- BaNi2Ga (P6_3/mmc): PET-OMat-S (machine-learned potential) ΔEf -0.3 eV per atom
- PdNb2Te6 (C2/m): DFT-HSE06 computed band gap Eg 0.0 eV
- CO2 (P4_2/mnm), at 1.5 GPa: HSE06+D3(BJ) computed band gap Eg 8.5 eV
- FeTi2S4 (Fd-3m), at 6 GPa: DFT-PBEsol magnetic moment per atom 0.0 μ_B/atom
- BaAg2SiS3Se (P21): DFT-PBEsol (remark: doubtful) average high-frequency dielectric constant 7.032, mean long-wavelength refractive index 2.652
- Ag3Mn3VSe8 (R-3m): PET-OMat-S (machine-learned potential) C44 4.90 GPa, Hill-averaged Poisson ratio 0.406, longitudinal sound velocity vl (polycrystalline) 3.337 km s⁻¹, transverse wave speed cT in a polycrystalline solid 1.326 km s⁻¹, elastic Debye temperature θD 161.8 K
- BeAl2SiN4 (I-42m): DD-r2SCANH computed band gap Eg 5.6 eV
- WNi2Si2 (I4/mmm): TM ΔEf -0.3 eV per atom
- CrPSe4 (C2/m): DFT-HSE06 computed band gap Eg 0.0 eV
- BeZnPb2As4 (I-42m): PBEsol+D3 density of states N(E) averaged over approximately EF ± 0.2 eV 0.073 states/eV per atom
- gurimite (Ba3V2O8), +2% (0001) biaxial strain, out-of-plane dimension fixed: PET-OMat-S (machine-learned potential) energy relative to the unstrained structure 5.542 meV/atom, average in-plane normal stress (+ tensile, − compressive) 2.551 GPa
- TlAgMnSnI6 (R3): optPBE-vdW energy at which optical absorption first reaches 10 per micrometre 2.017 eV, reflectivity at 589 nm 32.23 %, index of refraction n for 589 nm light 3.491, absorption index k at 589 nm 0.660, index of refraction n for 193 nm light 1.702, absorption index k at 193 nm 1.322
- GaSCl (P3m1): r2SCAN+D3(BJ) relative total energy (R3m phase taken as zero) 0.77 meV/atom
- Ta2MnNi (P4/mmm), on the lattice of Ta2MnRu: SOGGA computed band gap Eg 0.0 eV
- V2GaS4 (I4_1/amd), +2% [110] uniaxial strain: DFT-PBEsol mean atomic volume 18 A^3/atom
- Fe3Co3Pt2 (Fmmm): DFT-PBEsol mean atomic volume 12 A^3/atom
- Rh4Co4Hg4Al3Ga (P-43m): DFT-r2SCAN magnetic moment per atom 0.3 μ_B/atom
- Pt5Ni4Co (P4/mmm): BEEF-vdW (remark: doubtful: it includes the strain energy of another functional's geometry) ΔEf -0.1 eV per atom
- FeCoPt2Ni4 (P-4m2): PET-OMat-S (machine-learned potential) lowest zone-center optical phonon frequency (negative if imaginary) 65.30 1/cm
- ZrNi4Sb (F-43m), biaxially strained by +1.2% in the (001) plane: DFT-PBEsol mean atomic volume 13 A^3/atom
- LuCoGaO4 (Cm), at 12 GPa: DFT-r2SCAN magnetic moment per atom 0.0 μ_B/atom
- PtCo5Ni4 (P3m1): SevenNet-0 (machine-learned potential) G_Hill 74.06 GPa, polycrystalline Young's modulus (Hill) 198.3 GPa, C11 324.2 GPa, C12 196.7 GPa, C13 109.8 GPa, C33 364.6 GPa
- Sr2MgH6 (P-3m1), -1% [11-20] uniaxial strain: DFT-HSE06 mean atomic volume 12 A^3/atom
- Cs2Rb2AuBr2Cl (P2/m): vdW-DF3-opt2 mean atomic volume 42 A^3/atom